Calculated properties

Task: estimate the LAK ΔSCF on r²SCAN geometries result for an O atom (neighbours Zn at 2.00 Å (which has 4 O), Zn at 2.02 Å (4 O), Zn at 2.08 Å (4 O), In at 2.15 Å (5 O); 2.62 Å from the defect) at interstitial H (charge -1; as H on metal; nearest metals Zn at 1.8 Å, In at 1.9 Å, Zn at 2.7 Å, Ga at 2.7 Å and In at 2.8 Å) in a-InGaZnO4 at a low density of 5.24 g/cm³ (remark: not checked against measurements; a learned potential made the glass; usually not the lowest form at this charge; includes a lasting rearrangement of the glass; without the cell's charged background, about 0.2 eV higher per unit of positive charge).
Answer: O 1s binding energy relative to the average for oxygen in the defect-free film -0.71 eV